At the r2SCAN + T-matrix and Boltzmann transport level, a gallium-on-carbon substitution in 4H-SiC (P6_3mc) (4H, hexagonal carbon site, -1 charge state, defect density 1e20 cm⁻³, electron-phonon scattering neglected, relaxation time approximation at 300 K) (remark: this method missed its lab check on dopants that give free carriers; the defect's scattering is probably a little low) shows a frequency at which the cumulative κL reaches 50% of its total of 2.6 THz and a mean free path below which phonons carry 50% of the heat of 1600 nm. At the HSE06 (partly with r2SCAN force constants) + T-matrix and Boltzmann transport level, a vanadium-on-aluminum substitution in wurtzite AlN (charge state +2, free-carrier scattering neglected, defect concentration 1 × 10²⁰ cm⁻³, T = 300 K, RTA) (remark: the same calculation in r2SCAN missed its lab check on dopants that give free carriers; the defect's scattering is probably a little low) shows a frequency at which the cumulative κL reaches 50% of its total of 3.8 THz and a mean free path below which phonons carry 50% of the heat of 480 nm.